At the DFT-r2SCAN level, Ti_In substitutional defect at a 30° Shockley partial with P core in cubic InP (F4̄3m) (Burgers vector 1/6⟨112⟩, line along ⟨110⟩, glide plane (111), core structure: glide set, with its core atoms paired along the line, one defect per 16.7 Å of line) shows a d_NN(Ti) at the dislocation core, q = 0 of 2.47 angstrom, a Löwdin Q(Ti), core site, charge state 0 of 0.95 e, a Hirshfeld magnetic moment of Ti at the dislocation core in charge state 0 of 0.89 μ_B, a lowest-energy site to core center distance (q = 0) of 2.4 angstrom and an excess Voronoi volume of its most stable site in the clean dislocation core, for charge state 0 of 9.2 %.

At the DFT-r2SCAN level, interstitial Ti in amorphous Ga₂O₃ (charge state q = +4, lowest-energy site per supercell, averaged over supercells) (remark: this method missed its lab check; a learned potential made the glass) shows a nearest-neighbour distance from Ti of 1.81 angstrom.

At the DFT-PBEsol level, Ti on Ag's site at the 1/2⟨110⟩ edge dislocation in Ag (Fm-3m) (Burgers vector 1/2⟨110⟩, line along ⟨112⟩, glide plane (111), one defect per 9.9 Å of line) shows a Ti nearest-neighbour distance in bulk of 2.85 angstrom and a Löwdin charge of Ti in the bulk of 0.12 e.